Compound  Symmetry  Case  Method  Result  experiment
BPS₄  I222  -  r2SCAN+rVV10  density 2.17 g cm⁻³; E_hull (compound itself excluded from the hull) 13 meV per atom; cohesive energy (E_coh) 4.03 eV/atom  density 2.12 g/cm³ (α, orthorhombic, calculated from measured lattice parameters, X-ray)
Pd₅Al₂Si  Pbam  -  r²SCAN  density 8.97 g cm⁻³; E_hull (compound itself excluded from the hull) 30 meV per atom; cohesive energy (E_coh) 4.81 eV/atom; N(EF) 0.35 per eV per atom  -
layered perovskite Sr₂RuO₄  -  -  r²SCAN  density 5.88 g cm⁻³; E_hull (compound itself excluded from the hull) -11 meV per atom; cohesive energy (E_coh) 5.39 eV/atom; N(EF) 0.22 per eV per atom  density 5.911 g/cm³ (K2NiF4 type)
Sc₃Te₄  I4/mmm  -  r²SCAN  density 5.40 g cm⁻³; E_hull (compound itself excluded from the hull) 80 meV per atom; cohesive energy (E_coh) 4.39 eV/atom; N(EF) 0.36 per eV per atom  -
Cu16In8Al7SbSe16S16  P1  no spin  r2SCANh  density 4.84 g cm⁻³  -
rock salt MoN  -  spin polarization neglected  r²SCAN  density 9.04 g cm⁻³; cohesive energy (E_coh) 5.29 eV/atom; N(EF) 0.854 per eV per atom  MoN (hexagonal): density 9.2 g/cm³ (298 K)
(SF6)7(TeF6)  Im-3m  -  rev-vdW-DF2  density 2.49 g cm⁻³; E_hull (compound itself excluded from the hull) 10 meV per atom  -
MgGe2O5  P-1  -  r2SCAN+rVV10  density 5.16 g cm⁻³; E_hull (compound itself excluded from the hull) 34 meV per atom; cohesive energy (E_coh) 5.21 eV/atom  -